Computed values

RPBE on rescaled r²SCAN geometries gives Cl migration by the interstitial mechanism in AuAl2 (Fm-3m) (remark: not checked against measurements; the barrier differs much at the rougher settings that chose the path; reaching this path from the most stable site may cost more) a migration energy for three-dimensional diffusion excluding zero-point energy of 0.18 eV and a migration energy Em for three-dimensional diffusion including r2SCAN ZPE of 0.18 eV. r2SCAN gives B interstitial migration in titanium silicide TiSi₂ (Fddd) (remark: not checked against measurements) a migration energy for three-dimensional diffusion excluding zero-point energy of 2.01 eV and an activation barrier for 3D migration including zero-point vibrational energy of 1.99 eV. r2SCAN gives Br migration by the interstitial mechanism in Ir (Fm-3m) (remark: not checked against measurements; the small cell strains the interstitial, raising its energy; the small cell strains the saddle, raising its energy) a migration energy for three-dimensional diffusion excluding zero-point energy of 1.34 eV and an activation barrier for 3D migration including zero-point vibrational energy of 1.32 eV. r2SCAN gives O migration by the interstitial mechanism in Rh (Fm-3m) (remark: this method missed its lab check on diffusivities) a migration energy for three-dimensional diffusion excluding zero-point energy of 1.53 eV and an activation barrier for 3D migration including zero-point vibrational energy of 1.50 eV. PBEsol on rescaled r²SCAN geometries gives N interstitial migration in intermetallic Ru₂Al₃ (I4/mmm) (remark: not checked against measurements; reaching this path from the most stable site may cost more) a migration energy for three-dimensional diffusion excluding zero-point energy of 2.23 eV and a migration energy Em for three-dimensional diffusion including r2SCAN ZPE of 2.20 eV. RPBE on rescaled r²SCAN geometries predicts that C interstitial migration in intermetallic TiAl₃ (I4/mmm) (remark: not checked against measurements) has a migration energy for three-dimensional diffusion excluding zero-point energy of 2.05 eV and a migration energy Em for three-dimensional diffusion including r2SCAN ZPE of 2.02 eV. RPBE on rescaled r²SCAN geometries predicts that He interstitial migration in nickel silicide NiSi (Pnma) (via a kick-out step in which He replaces a lattice Si atom) (remark: not checked against measurements) has a migration energy for three-dimensional diffusion excluding zero-point energy of 1.02 eV and a migration energy Em for three-dimensional diffusion including r2SCAN ZPE of 0.97 eV. PBEsol on rescaled r²SCAN geometries predicts that O interstitial migration in intermetallic CoAl (Pm3̄m) (remark: not checked against measurements; run without spin, though r2SCAN would give the crystal moments; the barrier differs much at the rougher settings that chose the path) has a migration energy for three-dimensional diffusion excluding zero-point energy of 0.38 eV and a migration energy Em for three-dimensional diffusion including r2SCAN ZPE of 0.38 eV. r²SCAN+rVV10 on rescaled r²SCAN geometries gives P interstitial migration in intermetallic Al₃Sc (Pm3̄m) (remark: not checked against measurements) a migration energy for three-dimensional diffusion excluding zero-point energy of 1.90 eV and a migration energy Em for three-dimensional diffusion including r2SCAN ZPE of 1.89 eV. r²SCAN+rVV10 on rescaled r²SCAN geometries gives H interstitial migration in W (Im3̄m) (remark: the same calculation in r2SCAN missed its lab check on activation energies) a migration energy for three-dimensional diffusion excluding zero-point energy of 0.22 eV and a migration energy Em for three-dimensional diffusion including r2SCAN ZPE of 0.18 eV. r²SCAN+rVV10 on rescaled r²SCAN geometries predicts that O interstitial migration in V (Im3̄m) (remark: the same calculation in r2SCAN missed its lab check on diffusivities; run without spin, though r2SCAN would give the crystal moments) has a migration energy for three-dimensional diffusion excluding zero-point energy of 1.34 eV and a migration energy Em for three-dimensional diffusion including r2SCAN ZPE of 1.31 eV. r2SCAN predicts that I interstitial migration in Cu (Fm3̄m) (stable configuration: substitutional I on the Cu sublattice plus the ejected Cu atom) (remark: not checked against measurements; the small cell strains the interstitial, raising its energy; the small cell strains the saddle, raising its energy) has a migration energy for three-dimensional diffusion excluding zero-point energy of 0.97 eV and an activation barrier for 3D migration including zero-point vibrational energy of 0.97 eV. r²SCAN+rVV10 on rescaled r²SCAN geometries predicts that O migration by the interstitial mechanism in Ni3Al (Pm-3m) (remark: not checked against measurements; run without spin, though r2SCAN would give the crystal moments) has a migration energy for three-dimensional diffusion excluding zero-point energy of 0.89 eV and a migration energy Em for three-dimensional diffusion including r2SCAN ZPE of 0.89 eV. RPBE predicts that N migration by the interstitial mechanism in Co (P63/mmc) (ferromagnetic) (remark: this method missed its lab check on diffusivities) has a migration energy for three-dimensional diffusion excluding zero-point energy of 1.21 eV and an activation barrier for 3D migration including zero-point vibrational energy of 1.19 eV. r²SCAN+rVV10 on rescaled r²SCAN geometries gives H interstitial migration in palladium silicide Pd₂Si (P6̄2m) (remark: not checked against measurements) a migration energy for three-dimensional diffusion excluding zero-point energy of 0.46 eV and a migration energy Em for three-dimensional diffusion including r2SCAN ZPE of 0.45 eV. PBEsol on rescaled r²SCAN geometries gives Cl interstitial migration in Ta (Im3̄m) (remark: not checked against measurements) a migration energy for three-dimensional diffusion excluding zero-point energy of 1.08 eV and a migration energy Em for three-dimensional diffusion including r2SCAN ZPE of 1.06 eV.